Simulation summary

ωB97M-V//ωB97X-D3(BJ) run on gaseous InMe2(NMe3), name: dimethyl(trimethylamine)indium finished: In 5p character of the added electron's orbital in the geometry-optimised anion = 37 %, In 5s character of the added electron's orbital in the geometry-optimised anion = 31 %, C 2p character of the added electron's orbital in the geometry-optimised anion = 17 %, H 1s character of the added electron's orbital in the geometry-optimised anion = 5 %, C 2s character of the added electron's orbital in the geometry-optimised anion = 4 %, portion of the geometry-optimised anion's extra-electron orbital falling outside the shells occupied in the free atoms = 6 %
ωB97M-V//ωB97X-D3(BJ) run on gaseous InH, name: indium monohydride finished: In 5p character of the added electron's orbital in the geometry-optimised anion = 100 %, RMS radius of the excess-electron orbital in the relaxed anion = 2.9 angstrom
ωB97M-V//ωB97X-D3(BJ) run on gaseous InEt2, name: diethylindium finished: In 5p character of the added electron's orbital in the geometry-optimised anion = 35 %, In 5s character of the added electron's orbital in the geometry-optimised anion = 29 %, C 2p character of the added electron's orbital in the geometry-optimised anion = 20 %, H 1s character of the added electron's orbital in the geometry-optimised anion = 5 %, portion of the geometry-optimised anion's extra-electron orbital falling outside the shells occupied in the free atoms = 7 %, RMS radius of the excess-electron orbital in the relaxed anion = 2.3 angstrom
ωB97M-V//ωB97X-D3(BJ) run on gaseous InMePh, name: methyl(phenyl)indium finished: In 5p character of the added electron's orbital in the geometry-optimised anion = 36 %, In 5s character of the added electron's orbital in the geometry-optimised anion = 33 %, C 2p character of the added electron's orbital in the geometry-optimised anion = 18 %, C 2s character of the added electron's orbital in the geometry-optimised anion = 5 %, portion of the geometry-optimised anion's extra-electron orbital falling outside the shells occupied in the free atoms = 5 %, RMS radius of the excess-electron orbital in the relaxed anion = 2.2 angstrom